Simulation summary

[HSE03] InSe (indium monoselenide) (R3m), two-dimensional crystal, 2 layers: calculated smallest direct gap = 1.700 eV; vs lab value: bulk InSe (rhombohedral, R3m): smallest direct gap = 1.35 eV
[revPBE] Al₄Cu (Immm), (0 0 1) surface, 14.0 Å film: density of states within about 0.2 eV of the Fermi level = 0.424 states/eV per atom
[PBE+D3(BJ)] SnZr₃S₈ (P-3m1), two-dimensional crystal, 1 layer: cleavage energy = 0.4 J/m2
[GFN1-xTB (tight binding)] AgCl (silver chloride) (R-3m), point defect O_{Cl}, under +2.4% of biaxial strain in the (111) plane, 1 in 16: calculated widest gap near the Fermi level = 1.180 eV, calculated gap between filled and empty levels = 0.000 eV; vs lab value: undoped AgCl (face-centred cubic, Fm-3m): band gap = 3.3 eV
[HSE] ordered Si₀.₅Ge₀.₅ (Pm): calculated widest gap near the Fermi level = 0.923 eV, calculated gap between filled and empty levels = 0.923 eV; vs lab value: Si0.5Ge0.5 (alloy, amorphous): optical gap = 1.43 eV (film, hydrogenated a-Si,Ge:H, about 50 at.% Ge, magnetron sputtered, Tauc plot)
[LDA] SnSi₂CGe₂ (P3m1), (11-20) surface, 3.8 Å film: mean distance to the nearest neighbour = 2.106 Å, distance between the film's outermost nuclei = 2.711 Å, shortest distance between two atoms = 1.777 Å
[GGA-PBE] PdFeZrSi₂ (I-4m2), point defect Mo_{Zr}, 1 in 5: substitution energy = 2.9 eV
[PBE+D3(BJ)] HfSnSe4 (P2/m), S substituting for Se (next to 2 Hf and 1 Sn), 1 in 16: substitution energy = -0.4 eV
[rev-vdW-DF2] TiSnPt2S2Se6 (Cm): volume = 23 Å³/atom
[GGA-PBE] Mg2CdZnO4 (Pm) (remark: doubtful: it includes the strain energy of another functional's geometry): formation energy = -1.9 eV/atom
[GGA-PBEsol] ThHfSi₂O₈ (I-4m2), point defect F_{O} (site 1 of 2), 1 in 24: net spin moment of the cell = 1 μB
[GGA-PBE] L10 NiPt (P4/mmm), (110) surface, 15.4 Å film: mean distance to the nearest neighbour = 2.615 Å, distance between the film's outermost nuclei = 13.41 Å, shortest distance between two atoms = 2.576 Å
[GGA-PBEsol] Pd₃Sb₄ (C2/m): density = 9.104 g/cm³, mean distance to the nearest neighbour = 2.710 Å, lattice constant a = 12.74 Å, lattice constant b = 4.223 Å, lattice constant c = 5.704 Å, β of the conventional cell = 106.5 °
[r²SCAN] TlGaTe₂ (thallium gallium telluride) (I4/mcm), (1 0 0) surface, 8.4 Å film: surface energy = 0.2 J/m2
[PW91] SiS₂ (silicon disulfide) (Pa-3), (0 0 1) surface, 5.7 Å film (remark: doubtful: the cells may differ in a second way, such as a distortion that only some of them made, so their differences needn't come from the stated change): ionization energy = 6.3 eV
[LAK] AlAs (aluminum arsenide), (1 1 0) surface, 12.2 Å film (remark: doubtful: it includes the strain energy of another functional's geometry): surface energy = 0.9 J/m2
[GGA-PBEsol] Cr (Im-3m), (001) surface, 4.2 Å film (remark: doubtful): mean distance to the nearest neighbour = 2.398 Å, distance between the film's outermost nuclei = 2.681 Å, shortest distance between two atoms = 2.398 Å
[GGA-PBEsol] CsLaCdN2 (Cmc21): bulk modulus = 56 GPa
[PBE+rVV10L] NbTaO₅ (Pmn2₁), (1 0 0) surface, 3.9 Å film: ionization energy = 6.8 eV
[HSE] ordered AlTe₀.₂₅Se₀.₂₅S₀.₅ (P3m1), point defect S_{Te}⁰, 72-atom cell: calculated widest gap near the Fermi level = 1.566 eV, calculated gap between filled and empty levels = 1.566 eV
[MACE-MPA-0 (machine-learned potential)] CoAl (C2/m), neutral Al vacancy, 36-atom cell, Al-rich: formation energy = 2.8 eV
[GGA-PBEsol] Al₃Cu (Pm-3m), (1 1 1) surface, 9.1 Å film: work function = 4.1 eV
[HSE06@PBE] HfGeO₄ (hafnium germanate) (Cmmm): calculated band gap = 3.2 eV
[GGA-PBE] AlCu₂Ti (P4mm), (1 1 0) surface, 6.2 Å film: mean distance to the nearest neighbour = 2.503 Å, distance between the film's outermost nuclei = 4.371 Å, shortest distance between two atoms = 2.430 Å
[WC] GeCSi4 (P-1), (110) surface, 13.8 Å film: ionization energy = 4.8 eV
[GGA-PBE] CdPd₅As (P4/mmm), point defect Si_{As}, 1 in 4: substitution energy = -0.6 eV
[GGA-PBE] TaVC₂, thin film exposing the (11-20) face, about 9 Å thick ({110} on the underlying cubic axes): lattice constant a = 5.267 Å, lattice constant b = 5.328 Å, mean distance to the nearest neighbour = 2.085 Å, height between the outermost atoms = 7.758 Å
[GGA-PBE] alpha-LiAlO2 (R-3m): lattice constant a = 2.825 Å, lattice constant c = 14.34 Å; vs lab value: a = 2.799, c = 14.18 Å (α)
[PBE+D3(BJ)] AlGa₂Li₃S₅O (Cm) (remark: doubtful: it includes the strain energy of another functional's geometry): formation energy = -1.3 eV/atom
[GGA-PBE] SnSi2Ge3 (Pmn21), (100) surface, 4.1 Å film, hydrogen-capped: surface energy relative to the bulk and H2 molecules = 0.240 J/m²
[GGA-PBE] Cr₂CuSe₄ (I4₁/amd), point defect Fe_{Cu}, 1 in 4: density of states within about 0.4 eV of the Fermi level = 0.408 states/eV per atom, spin polarisation near the Fermi level = 33.65 %, net spin moment of the cell = 25.31 μB, largest spin moment on one atom = 2.977 μB
[SCAN] NaAlSi (P4/nmm), neutral H interstitial, 24-atom cell (remark: doubtful: the average over energy may be far from the value at the Fermi level itself, and can even change the other way): density of states within about 0.4 eV of the Fermi level = 0.139 states/eV per atom